{"compound": "hexagonal WSi2", "space_group": "P6222", "expt.": "WSi2 (C11 tetragonal, I4/mmm): formation enthalpy = -22 kcal/mol", "method": "MS0", "energy of formation [eV per atom]": -0.07}
{"compound": "RbMn4CrS8", "space_group": "Cm", "method": "GGA-PBEsol", "energy of formation [eV per atom]": -0.75}
{"compound": "MgBeGe2P3Sb", "space_group": "P1", "method": "SevenNet-l3i5 (machine-learned potential)", "energy of formation [eV per atom]": -0.17}
{"compound": "InAl₂BAs₄", "space_group": "R3m, no. 160", "method": "PET-OMAD-S (machine-learned potential)", "energy of formation [eV per atom]": -0.07}
{"compound": "Sn₃P₄", "space_group": "R-3m, no. 166", "method": "AM05", "remark": "doubtful: it includes the strain energy of another functional's geometry", "energy of formation [eV per atom]": 0.06}
{"compound": "TaPd₉In₂", "space_group": "I4/mmm, no. 139", "method": "BEEF-vdW", "remark": "doubtful: it includes the strain energy of another functional's geometry", "energy of formation [eV per atom]": -0.44}
{"compound": "β-Mg₂P₂O₇", "space_group": "C2/m, no. 12", "method": "r²SCAN", "energy of formation [eV per atom]": -2.83}
{"compound": "ScNiSn", "space_group": "Pnma, no. 62", "method": "r²SCAN", "energy of formation [eV per atom]": -0.66}
{"compound": "InSbTe₂", "space_group": "R3m, no. 160", "method": "r²SCAN", "energy of formation [eV per atom]": -0.17}
{"compound": "MnPSe4", "space_group": "C2/m", "system": "sheet, 1 layer", "method": "GGA-PBEsol", "remark": "doubtful: it includes the strain energy of another functional's geometry", "energy of formation [eV per atom]": -0.24}
{"compound": "Ta2Cr3Fe", "space_group": "R-3m", "method": "DFT-LDA", "remark": "doubtful: it includes the strain energy of another functional's geometry", "energy of formation [eV per atom]": -0.14}
{"compound": "CdGa₂HfO₆", "space_group": "P-3m1, no. 164", "method": "r²SCAN", "energy of formation [eV per atom]": -2.31}